Simulation summary

Q: What does DFT-r2SCAN give for monoclinic PdPtGe2 (P2_1/m)?
A: The L* value is 78, the color coordinate a* is -3, the CIE 1976 b* coordinate is 2 and the CIE 1976 a,b chroma is 4.

Task: estimate the DFT-r2SCAN result for Y6Al2CN (Fm-3m).
Answer: L* value 76, color coordinate a* 4, CIE 1976 b* coordinate -6 and CIE 1976 a,b chroma 7

Q: What does DFT-r2SCAN give for hexagonal Ti4GaAsN2 (P-6m2)?
A: The L* value is 79, the color coordinate a* is -2, the CIE 1976 b* coordinate is 2 and the CIE 1976 a,b chroma is 3.

Task: estimate the DFT-r2SCAN result for monoclinic Pd5Si (Cm).
Answer: L* value 80, color coordinate a* 1, CIE 1976 b* coordinate 5 and CIE 1976 a,b chroma 5

Q: What does DFT-r2SCAN give for hexagonal HfZr6Ti2 (P6/mmm)?
A: The L* value is 80, the color coordinate a* is 0.00, the CIE 1976 b* coordinate is -2 and the CIE 1976 a,b chroma is 2.

Q: What does DFT-r2SCAN give for orthorhombic Ba2Zn5Ge3 (Ibam)?
A: The L* value is 77, the color coordinate a* is -3, the CIE 1976 b* coordinate is -2 and the CIE 1976 a,b chroma is 3.

Task: estimate the DFT-r2SCAN result for hexagonal Y4InSnC2 (P-6m2).
Answer: L* value 74, color coordinate a* 2, CIE 1976 b* coordinate 10 and CIE 1976 a,b chroma 10

Task: estimate the DFT-r2SCAN result for tetragonal NiPd2 (I4/mmm).
Answer: L* value 86, color coordinate a* 0.00, CIE 1976 b* coordinate 5 and CIE 1976 a,b chroma 5

Q: What does DFT-r2SCAN give for V4Mn3Rh (P4/mmm)?
A: The L* value is 77, the color coordinate a* is 2, the CIE 1976 b* coordinate is 2 and the CIE 1976 a,b chroma is 3.

Q: What does DFT-r2SCAN give for tetragonal Mg2AgGa (P4/mmm)?
A: The L* value is 92, the color coordinate a* is 5, the CIE 1976 b* coordinate is 3 and the CIE 1976 a,b chroma is 6.

Q: What does DFT-r2SCAN give for tetragonal VNi6Ge (P4/mmm)?
A: The L* value is 86, the color coordinate a* is -1, the CIE 1976 b* coordinate is 4 and the CIE 1976 a,b chroma is 4.

Q: What does DFT-r2SCAN give for monoclinic Hf2Zr2Pd (C2/m)?
A: The L* value is 79, the color coordinate a* is 2, the CIE 1976 b* coordinate is 4 and the CIE 1976 a,b chroma is 4.

Task: estimate the DFT-r2SCAN result for Ti3Pt2In3 (P-62m).
Answer: L* value 79, color coordinate a* 0.00, CIE 1976 b* coordinate 6 and CIE 1976 a,b chroma 6

Q: What does DFT-r2SCAN give for tetragonal Ta3Mo2Ir (P4/mmm)?
A: The L* value is 83, the color coordinate a* is -1, the CIE 1976 b* coordinate is 4 and the CIE 1976 a,b chroma is 4.

Task: estimate the DFT-r2SCAN result for tetragonal ScHf2Pd9 (P4/mmm).
Answer: L* value 82, color coordinate a* -1, CIE 1976 b* coordinate -5 and CIE 1976 a,b chroma 5

Q: What does DFT-r2SCAN give for monoclinic Sc6SnGe2Se3 (C2/m)?
A: The L* value is 71, the color coordinate a* is 0.00, the CIE 1976 b* coordinate is 3 and the CIE 1976 a,b chroma is 3.